Calculated properties

Within r2SCAN+rVV10, the reaction [C5H7O2]* + MoOF4 → F* + [C5H7O2]MoOF3* at a full inhibitor layer of acetylacetone (enol) (bound by Hacac + OH* → C5H7O2* + H2O; 3.6 per nm²), less one molecule per cell, on non-crystalline Al2O3 with 7.2 surface OH groups per square nanometer (cell footprint 1.11 nm²) (remark: one patch of a glass that a learned potential made; the slab has a lower form) is found to have a reacting Mo-O distance at the transition state of 2.35 Å, a reacting F-Al distance at the transition state of 2.55 Å and a reacting Mo-F distance at the transition state of 2.07 Å.
Within r2SCAN+rVV10, Ti adatom on a freestanding 2H-WTe2 monolayer (remark: such values missed their lab check) is found to have a (2+/+) double donor level above the valence band of -0.57 eV, a (2+/+) double donor level below the conduction band of 1.74 eV and a (+2/+1) transition level referenced to vacuum of -5.45 eV.
MoO2Cl2 adsorbed on a full inhibitor layer of bis(dimethylamino)dimethylsilane (bound by SiMe2(NMe2)2 + H* → SiC4H12N* + C2H7N; 2.3 per nm²), less one molecule per cell, on hydroxylated m-ZrO2(-111), bridging OH coverage 4.5 nm⁻² (cell footprint 1.33 nm²) was studied in r2SCAN+rVV10, where its d(Cl_ads–Zr_surf), shortest equals 2.70 Å, its d(O_ads–Zr_surf), shortest equals 2.25 Å, its d(Mo_ads–O_surf), shortest equals 2.01 Å, its z-position of the precursor Mo relative to the top heavy atom of the undisturbed layer equals -2.0 Å and its net QTAIM (Bader) charge of the adsorbed species equals -0.29 e.
Within LAK on r2SCAN geometries, an O atom (bonded to 3 Ga at 1.85 to 1.97 Å) in amorphous InGaZnO4 of low density (4.75 g/cm³) (defect-free, quenched sample 8) (remark: such values missed their lab check; a learned potential made the glass) is found to have a ¹⁷O C_Q of 3.42 MHz.
The model's 38 N atoms bonded to six Ti in the electrode in a stack of TiN(001)/a-HfO2/TiN(001) stack with 5.2 extra O atoms per nm² was studied in PBEsol on r2SCAN geometries (remark: atoms' shifts narrowly missed their lab check; one small model of the interface; the stack has a lower, rebuilt form), where its mean N 1s XPS binding-energy shift (initial-state approximation, referenced to the mean line position inside the electrode) equals -0.16 eV, its N 1s ΔBE (initial state, min) vs. the electrode-interior average equals -0.37 eV and its maximum initial-state contribution to the N 1s binding-energy shift, measured from the mean line inside the electrode equals 0.03 eV.
Within HSE06 on r2SCAN+rVV10 geometries, an unsupported 6-cation-layer (011) slab cleaved from ferroelectric o-HfO2 (Pca21) (P ∥ c, 1×2 cell, 1 O²⁻ moved (P− face → P+ face) per 74 Å²) (remark: not checked against measurements; the k-mesh can miss a band edge) is found to have an E_vac − E_CBM(bulk) at the positive polar face of 0.80 eV and an E_ea relative to the bulk conduction-band edge (negatively polarised face) of 1.49 eV.
Within r2SCAN ΔSCF on r2SCAN+rVV10 geometries, a C atom (bonded to 2 H, O and C) of intact adsorbed EtOH on adsorbate-free Cu (111) facet (surface coverage 1.14 nm⁻²) (remark: not checked against measurements; the hole is probably overscreened in this small cell) is found to have a core-level C 1s binding-energy shift (relative to C bonded to 2 H, O and C in gaseous EtOH, after adding the adsorbate-free surface's work function) of -0.86 eV and a final-state (screening) part of the C 1s shift (relative to C bonded to 2 H, O and C in gaseous EtOH, after adding the adsorbate-free surface's work function) of -2.26 eV.
Ca-substituted perovskite SrTiO3 (4 Ca on Sr sites per 8 formula units) (one quasi-random cell, (001) film at -3% biaxial strain, space group P42mc) was studied in r2SCAN+rVV10 (remark: not checked against measurements; the perovskite cell's tilts and polarity may come from its cation order; for one orientation of the dopants), where its strain energy referenced to the fully relaxed, stress-free cell equals 82.2 meV per formula unit.
MoOCl4 adsorbed on a full inhibitor layer of ethanol (bound by EtOH → C2H5O* + ½ H2; 6.7 per nm²) on bare W(110) (1.48 nm² cell) was studied in r2SCAN+rVV10 (remark: the adsorbed precursor is ionized, so this holds only at about one per cell), where its shortest distance from the molecule's Cl to an inhibitor's H equals 2.61 Å, its z-position of the precursor Mo relative to the top heavy atom of the undisturbed layer equals 1.8 Å and its net QTAIM (Bader) charge of the adsorbed species equals -0.91 e.
isolated V atom on a suspended pristine 1H-WSe2 monolayer was studied in RPBE on r2SCAN+rVV10 geometries (remark: not checked against measurements; the top is a crossing of two electronic states; a trap on the path costs more to leave; assumes that the spin changes freely), where its penetration barrier through the sheet from the landing site equals 1.20 eV.
Within scalar-relativistic Hartree-Fock, an isolated pair of neutral Mo and Te atoms (lowest electronic state found, head-on collision, by centre-of-mass energy) (remark: not checked against measurements) is found to have a turning-point distance for a collision energy of 1 eV of 2.221 Å, a turning-point distance for a collision energy of 3 eV of 2.076 Å, a turning-point distance for a collision energy of 10 eV of 1.835 Å, a turning-point distance for a collision energy of 30 eV of 1.567 Å, a turning-point distance for a collision energy of 100 eV of 1.253 Å and a turning-point distance for a collision energy of 300 eV of 0.969 Å.
The reaction Ga* + 3 F* + NH3(g) → Ga vacancy + GaF3(NH3)(g) at a top Ga atom (originally bonded to 3 F and 2 O) on fluorinated β-phase Ga2O3(010) with 11.6 F per square nanometre (simulation cell with a 1.37 nm² cross-section parallel to the surface) was studied in RPBE//r2SCAN+rVV10 (remark: not checked against measurements; the surface is metastable, as it has a lower form), where its overall reaction energy per removed atom equals 0.91 eV.